Computed values

compound	symmetry	case	method	result
Cu6Mg6Ca	C2/m, monoclinic	Mn_Cu (site 2 of 2), 1 in 12	HSEsol	density of states within about 0.4 eV of the Fermi level 0.346 states/eV per atom; spin polarisation near the Fermi level -3.33 %; net spin moment of the cell 4.192 μB; largest spin moment on one atom 4.376 μB
Sc6Ga2O	Fm-3m	neutral Sc-on-Ga antisite, 36-atom cell	DFT-LDA	density of states within about 0.4 eV of the Fermi level 0.976 states/eV per atom
Au6La	C2/c, monoclinic	-	DFT (PBEsol)	density of states within about 0.4 eV of the Fermi level 0.369 states/eV per atom
Ti2ZrHfC2N2	C2/m, monoclinic	-	HSE06 hybrid DFT	density of states within about 0.4 eV of the Fermi level 0.264 states/eV per atom
Pt3La3Ge	P-1, triclinic	v_La^0 (15-fold site), 28-atom cell	r2SCAN meta-GGA	density of states within about 0.4 eV of the Fermi level 0.708 states/eV per atom
MoSi	P4/nmm	-	HSE06 hybrid DFT	density of states within about 0.4 eV of the Fermi level 0.277 states/eV per atom
GaCuLaMg	F-43m, cubic	La_Mg^0, 32-atom cell	r2SCAN+SOC	density of states within about 0.4 eV of the Fermi level 0.445 states/eV per atom
Ga3Cu8Ca3	P-1, triclinic	Cu_Ga^0 (4-fold site), 28-atom cell	r2SCAN+rVV10	density of states within about 0.4 eV of the Fermi level 0.386 states/eV per atom